DFT results

Task: estimate the DFT (LDA) result for hexagonal TiTcSi [P-62m].
Answer: cell volume per atom 14 Å³/atom

Task: estimate the DFT-r2SCAN result for tetragonal CaEu2Zn [P4/mmm].
Answer: maximum local magnetic moment 6.95 Bohr magnetons, magnetization 0.00 T, magnitude of the spin polarization at the Fermi level 0.00 % and energy advantage of parallel spin alignment over the best alternative arrangement -48 meV per magnetic atom

Task: estimate the DFT-r2SCAN result for cubic Sc3NiZn2N [Fd-3m].
Answer: K0 124 GPa

Q: What does DFT-r2SCAN give for Zr5Ge4 [P4/m]?
A: The net magnetization is 0.0 μB/atom.

Task: estimate the r2SCAN+U result for monoclinic ZnFe2(AsO3)2(OH)2 [C2/m].
Answer: theoretical min. direct gap 1.30 eV

Task: estimate the DFT-r2SCAN result for triclinic Ni11Fe2O14 (2-12) [P-1].
Answer: surface energy σ 1.1 J/m2

Task: estimate the DFT-r2SCAN result for the (010) surface of Sr3NiCu2 [Pnma] (no spin).
Answer: E_vac − EF 2.7 eV

Task: estimate the DFT-r2SCAN result for BaYPd4Ge2Si2 [P4/mmm].
Answer: density 7.28 g/cc, decomposition energy (negative if stable) 40 meV atom⁻¹, atomization energy per atom 4.77 eV atom⁻¹ and density of states at the Fermi level 0.46 per eV per atom